La-doped wurtzite AlN with La on 8.33% of cation sites, filling adjacent (0001) planes one after another, σ = 0, Al44La4N48 cell, uniform +P → layered hexagonal → −P switching by r2SCAN+rVV10 (remark: not checked against measurements) -> activation barrier for ferroelectric switching 307.9 meV per formula unit, energy of the switched state referenced to the as-built state, dopants staying on the same sites 0.0 meV per formula unit, Ps along c (ΔP/2) 127.5 μC/cm2
wurtzite GaN with Ca on 4.17% of the cation sites and Si on 4.17% of the cation sites, stress-free, one quasi-random Ga44Ca2Si2N48 cell, lowest unconstrained path found for polarization reversal in 48 formula units by DFT (r2SCAN) (remark: not checked against measurements) -> activation barrier for ferroelectric switching 106.5 meV per formula unit
Ca-substituted polar orthorhombic Hf0.5Zr0.5O2 with Ca on 3.12% of cation sites and 1.56% of the O sites vacant to compensate it, (111) film, -2% biaxial strain, Zr16Hf15CaO63 SQS cell, homogeneous polarization switching via Pbcm with O crossing the cation planes by HSE06 on r2SCAN+rVV10 geometries (remark: not checked against measurements) -> activation barrier for ferroelectric switching 164.0 meV per formula unit
boron-doped wurtzite GaN (8.33% of cation sites), (0001)-oriented film at +3% biaxial strain, single Ga44B4N48 special quasirandom structure, lowest unconstrained polarization-switching path found for 48 formula units by DFT (LDA) (remark: not checked against measurements) -> activation barrier for ferroelectric switching 99.9 meV per formula unit